GGA-PBEsol run on In5N2P3 (Imm2, #44), -2.25% uniaxial strain along [100] finished: maximum distance from P to its first-shell neighbors = 2.551 Å, mean lateral strain ε_lat = 0.636 %
GGA-PBE run on Ba2SrTi3O9 (P4/mmm, #123), -0.5% uniaxial strain along [001] finished: cell volume per atom = 13 Å³ per atom
PBE0 run on RbCdBr3 (P63/mmc, #194) finished: calculated energy gap = 4.5 eV
DFT-LDA run on TaNbNi2Al4 (Cm, #8) finished: DOS near E_F (about ±0.2 eV) = 0.748 states/eV per atom
GGA-PBE run on HfNbO4 (P-4m2, #115), -2% biaxial strain in the (001) plane finished: lattice parameter a = 3.507 Å, lattice parameter c = 5.206 Å, theoretical density = 8.699 g/cc, mean nearest-neighbor separation = 2.030 Å, shortest bond length from O to its first coordination sphere = 2.021 Å, maximum distance from O to its first-shell neighbors = 2.040 Å
GGA-PBE run on NbZr3C2Ge2 (Cmm2, #35) finished: DOS near E_F (about ±0.2 eV) = 0.564 states/eV per atom
GGA-PBE run on RuCoNi2Si8 (P2/m), -3% biaxial strain in the (001) plane finished: cell volume per atom = 13 Å³ per atom
GGA-PBEsol run on ferroelectric NaNO2, +0.8% uniaxial strain along [001] finished: ε_s = 5; vs experimental value: unstrained NaNO2 (Imm2): static permittivity = 8 (single crystal, 300 K, largest value)
HSE run on Pb2ZrTiO6 (P4mm) finished: calculated energy gap = 2.9 eV
PET-OMat-S (machine-learned potential) run on CaMg2Bi2 (P-3m1, #164), -0.5% uniaxial strain along [1-100] (remark: without LO-TO splitting) finished: highest-frequency Γ mode without LO–TO splitting = 224 cm⁻¹
rSCAN run on Pt4S3Se3Te2 (Pm, #6) (remark: doubtful) finished: DOS near E_F (about ±0.4 eV) = 0.215 states/eV per atom
r²SCAN run on LaTi2BiO6 (R32, #155), +0.8% biaxial strain in the (0001) plane finished: DOS near E_F (about ±0.2 eV) = 0.368 states/eV per atom
GGA-PBEsol run on Mo3S4Se2, sheet finished: formation energy from the elements = -0.9 eV per atom
GW (G0W0@LDA) run on zinc-blende Si0.5Ge0.5 (F-43m, #216) finished: calculated energy gap = 1.0 eV; vs experimental value: Si0.5Ge0.5 (alloy, amorphous): optical gap = 1.43 eV (film, hydrogenated a-Si,Ge:H, about 50 at.% Ge, magnetron sputtered, Tauc plot)
GGA-PBE run on BiFeO3 (R3m, #160) finished: reciprocal of the direction-averaged inverse hole effective mass = 1.283 m_0, largest on-site spin moment = 3.512 μ_B; vs experimental value: BiFeO3 (R3c): ordered moment = 3.8 μB (for Fe, approximate)
GGA-PBE run on BaSrTbTaO6 (F-43m, #216) finished: theoretical density = 7.134 g/cc, mean nearest-neighbor separation = 2.229 Å, lattice parameter a = 8.505 Å, avg. NN distance at the Tb site (6 neighbors) = 2.249 Å
RPBE run on ordered Mg0.75Zn0.25O (Pm-3m, #221) finished: cell volume per atom = 10 Å³ per atom
GGA-PBEsol run on Ti2TaNbSi8 (Cm, #8) finished: DOS near E_F (about ±0.4 eV) = 0.403 states/eV per atom
GGA-PBE run on Li2Zn2PAs (R3m, #160) finished: calculated lowest direct bandgap = 0.925 eV
PET-OMat-S (machine-learned potential) run on TaCoAl4 (R-3m, #166) finished: elastic stiffness constant C11 = 77.36 GPa, elastic stiffness constant C12 = 110.9 GPa, elastic stiffness constant C13 = 110.1 GPa, elastic stiffness constant C33 = 165.1 GPa, elastic stiffness constant C44 = 102.5 GPa
Stillinger-Weber (force field) run on Cd2Hg2SeTe3 (Cm) finished: shear modulus (VRH average) = 18.73 GPa, aggregate Young's modulus Y (VRH) = 49.34 GPa, Poisson's ratio ν_H in the Hill approximation = 0.317, longitudinal sound velocity v_l (polycrystalline) = 3.158 km/s, transverse acoustic velocity v_T in polycrystalline form = 1.635 km/s, Debye temperature derived from elastic moduli = 171.2 K
vdW-DF-cx run on Mg4PbSi (R3m, #160) finished: formation energy from the elements = 0.0 eV per atom
PBE+D3(BJ) run on La3Ag (P63/mmc, #194) finished: DOS near E_F (about ±0.2 eV) = 1.282 states/eV per atom
DFT-LDA run on Sc3NSe3 (P-62m, #189), +3% uniaxial strain along [11-20] finished: DOS near E_F (about ±0.2 eV) = 0.069 states/eV per atom